First-principles data

| compound | symmetry | system | functional | remark | result |
|---|---|---|---|---|---|
| Ti2CN | I41/amd | Cl trapped at a vacancy of N, Cl next to 6 Ti and 8 C and 4 N, including the vacancy's formation, Cl taken from HCl with release of H2, removed N referred to the pure element | r2SCAN | not checked against measurements | E_sol (no ZPE) 4.41 eV; ZPE-corrected solution energy 4.43 eV |
| OH-terminated α-cristobalite SiO2(101) bearing 4.9 single Si–OH groups per square nanometer | - | S atom (in HNiS; bonded to H and Ni; accepting an H bond from O) of the adsorbed product of the step O-Ni(C5H5)* + H2S → O-Ni(SH)* + CpH (earlier: NiCp2 binds at O-H and loses Cp as CpH), coverage 0.61 × 10¹⁴ cm⁻² | r2SCAN ΔSCF on r2SCAN+rVV10 geometries | not checked against measurements; the product may have lower forms | S 2p3/2 core-level shift with respect to S bound to 2 H atoms in gaseous H2S -1.63 eV; initial-state contribution to the S 2p3/2 core-level shift relative to S bonded to 2 H in gas-phase H2S 0.39 eV; final-state relaxation contribution to the S 2p3/2 chemical shift from sulfur bonded to 2 hydrogen atoms in the free H2S molecule -2.02 eV |
| reaction Ni(tmeda)Cl* → NiCl* + tmeda* on Al-terminated Ni2Al3(10-11) | - | tmeda: tetramethylethylenediamine | RPBE//rev-vdW-DF2 | the saddle is mainly another motion than the bond's breaking | activation energy from the adsorbed reactant 0.60 eV |
| beta-Ga2O3 | C2/m | Al on Ga's site next to Ti on Ga's site, charge 0, spin 1/2, on the Ga site with 6 O at a mean 2.00 Å and the Ga site with 6 O at a mean 2.00 Å, about C1 symmetry, nucleus: Ga with 6 O at 1.93 to 2.08 Å, 3.08 Å from the atom with the most spin | PBEsol on HSE06 geometries | - | ⁶⁹Ga quadrupole coupling constant 7.58 MHz; Voronoi spin population of the atom 0.015 electrons |
| zinc-blende GaP | F-43m | cadmium at the gallium position next to zinc at the gallium position, lowest formation energy configuration for each q | DD-r2SCAN | not checked against measurements | transition level ε(-1/0) measured from the VBM 0.14 eV; pressure derivative of the (0/-1) level position above the valence-band maximum 3 meV/GPa; pressure coefficient of the (0/-1) transition level relative to the conduction band, as depth below the CBM -20 meV/GPa |
| AlN in the NaCl (B1) structure containing 12.5% lithium and 12.5% phosphorus on the metal sites | - | fully relaxed Al36Li6P6N48 supercell, one special quasi-random structure | PBEsol | not checked against measurements | a lattice parameter 4.030 Å |
| baddeleyite-type HfO2 | - | titanium at the hafnium position next to a nitrogen interstitial defect, total spin moment of 0 μB in the -1 charge state and 1 μB in the -2 charge state, with a metastable structure in the -1 charge state | r2SCAN | one charge is never the lowest (negative U); from an extrapolated curve; such barriers missed their lab check, and real ones can be far lower | classical activation energy for electron capture at charge -1, from the CC diagram 0.01 eV |
| reaction NiCp(NO)* → Ni(cyclo[CCHCHCHCH])(NO)* + H* on Ni-terminated δ-Ni2Si(100) (axes b < a < c) precovered with 4.8 I per nm² | - | 1.05 nm² of surface per periodic cell | optB88-vdW//rev-vdW-DF2 | the same calculation in rev-vdW-DF2 missed its lab check on clean surfaces' barriers; it binds differently on the clean surface | transition-state energy relative to that on the clean surface, both referenced to the gas phase 1.47 eV |
| La atom dissolved interstitially in amorphous Mo2C | - | relaxation started from the biggest holes in the network, averaged over sites | r2SCAN | this method missed its lab check; a learned potential made the glass; a lower path may be missing; single hops understate the barrier to diffusion | Em of the easiest single hop 2.65 eV; solution energy at the easiest hop's saddle against bulk La 4.25 eV |
| elementary step CuI* → Cu* + I* on the Al-terminated θ-CuAl2(001) surface pre-covered with 6.8 CH3 per nm² | - | 1.46 nm² of surface per periodic cell | RPBE//rev-vdW-DF2 | the surface itself rearranges; the layer rearranges into a higher form than its reference, and a lower one may exist; no saddle, as the path falls straight to the products | energy barrier of the proposed pathway from the adsorbed reactant 0.39 eV; highest energy on the proposed pathway, relative to the vapor-phase reactant -1.43 eV |
| vacancy-compensated Y-doped Pca2₁ HfO2, Y on 6.25% of cation sites and vacancies on 1.56% of O sites | - | Hf30Y2O63 SQS supercell, one configuration, matched to the polar phase's (001) plane at +1% biaxial strain, own lowest-energy orientation | PBEsol | not checked against measurements | total energy relative to the ferroelectric orthorhombic (Pca2_1) film -5.4 meV per formula unit |
| clean TiC(100) | - | ordered monolayer of the thiol C6H6S (R-SH → RS* + ½ H2, R = phenyl), packing density 3.57 molecules/nm², 1 per supercell | rev-vdW-DF2 | this kind of calculation missed its lab check; such tilts were far too large | chain tilt angle from the surface normal 48 ° |
| low-k organosilicate glass (SiCOH) with a 1:3 CH3:Si ratio (Si30C10O55H30 supercell) | - | reaction Si-CH3 + HBr → Si-Br + CH4 of one molecule with one Si-CH3 bond, at the bond with the lowest TS energy found | rev-vdW-DF2 on r2SCAN+rVV10 geometries | barely checked against measurements; the glass is a bond-switching model; probably about 0.2 eV too low, to judge by coupled cluster on molecules | ΔE‡ relative to the molecule's lowest minimum beside the bond 1.67 eV |
| RhCl(CO)2 adsorbed on Rh(211) precovered with 7.5 NH per nm² | - | 1.07 nm² cell | optB88-vdW//rev-vdW-DF2 | the same calculation in rev-vdW-DF2 missed its lab check on clean surfaces; the layer rearranges into a higher form than its reference, and a lower one may exist; an adsorbed state may be short-lived; it may split as it lands | change in E_ads with respect to the pristine surface (positive = less strongly bound) 1.18 eV |
| gamma-InSe | R3m | interstitial Au | HSE06 + a hydrogenic model with r2SCAN's band mass | a lower state may be missing; spin-orbit coupling matters here, and is left out; less sure for a partly filled d or f shell; this method missed its lab check | transition level ε(0/+1) measured from the VBM 1.13 eV; transition level ε(0/+1) measured down from the CBM 0.02 eV |
| reactant-side complex (gas-phase protolysis, Ga(CH3)2(OH) + H2O → Ga(CH3)(OH)2 + CH4) | - | calculated as a singlet | PBE0-D3(BJ)//ωB97X-D3(BJ) | not checked against measurements | ΔH(298 K) relative to separated reactants -50.1 kJ/mol |